First-principles data

| Crystal | Space group | Case | Theory | Remark | Result |
|---|---|---|---|---|---|
| rhombohedral Al2Cu2Ni | R3m, No. 160 | aluminum-site gallium (GaAl) (next to 6 Al and 6 Cu), 1 in 14 | r²SCAN-L | - | density of states within about 0.4 eV of the Fermi level 0.490 states/eV per atom |
| monoclinic Hf6Te7Se5 | Pm, No. 6 | - | LDA | - | density of states within about 0.4 eV of the Fermi level 0.219 states/eV per atom |
| tetragonal BiAlLa6 | P4/mmm, No. 123 | aluminum-site indium (InAl), 1 in 4 | optPBE-vdW | - | density of states within about 0.4 eV of the Fermi level 1.302 states/eV per atom |
| Zn3GeSb4 | I-42m | neutral Zn interstitial, 32-atom cell | SCAN+rVV10 | - | density of states within about 0.4 eV of the Fermi level 0.362 states/eV per atom |
| Sc4Mn4Si3Ge | Pm | - | r2SCAN | - | density of states within about 0.4 eV of the Fermi level 0.700 states/eV per atom; spin polarisation near the Fermi level -25.77 %; largest spin moment on one atom 3.713 μB; energy of mixing from ScMnSi and ScMnGe in the Pnma structure 0.575 meV/atom |
| rhombohedral YCaB2O6 | R-3, No. 148 | boron-site carbon (CB), 1 in 8 | MVS | - | density of states within about 0.4 eV of the Fermi level 0.460 states/eV per atom |
| tetragonal Ag6BaP2 | P4/mmm, No. 123 | - | r2SCAN | - | density of states within about 0.4 eV of the Fermi level 0.239 states/eV per atom |
| hexagonal Al5W | P6322, No. 182 | tungsten-site manganese (MnW), 1 in 6 | TM | - | density of states within about 0.4 eV of the Fermi level 0.221 states/eV per atom |
| orthorhombic WHfSi | Pnma, No. 62 | silicon-site indium (InSi), 1 in 8 | PBEsol | - | density of states within about 0.4 eV of the Fermi level 0.366 states/eV per atom |
| Pd6Al5 | C2/m | Cu substituting for Pd (13-fold site), 1 in 18 | HSE06 | - | density of states within about 0.4 eV of the Fermi level 0.289 states/eV per atom |
| Ti4ZnInN2 | P-6m2 | B substituting for N, 1 in 8 | HSE03 | - | density of states within about 0.4 eV of the Fermi level 0.348 states/eV per atom |
| hexagonal Sc6YLa | P-6m2, No. 187 | scandium-site zirconium (ZrSc) (site 2 of 2), 5.56% Zr | HLE17 | - | density of states within about 0.4 eV of the Fermi level 1.915 states/eV per atom |
| trigonal AlNiSc | P31m, No. 157 | - | HSE06 | - | density of states within about 0.4 eV of the Fermi level 0.523 states/eV per atom |
| Cu2C3S3 | P-1 | Sn substituting for S (site 2 of 3), 1 in 12 | r²SCAN+SOC | - | density of states within about 0.4 eV of the Fermi level 0.234 states/eV per atom |
| Mg3Au2Zn2 | Cmmm | - | AM05 | doubtful | density of states within about 0.4 eV of the Fermi level 0.269 states/eV per atom |
| orthorhombic RuNbP | Pnma, No. 62 | - | TM | - | density of states within about 0.4 eV of the Fermi level 0.417 states/eV per atom |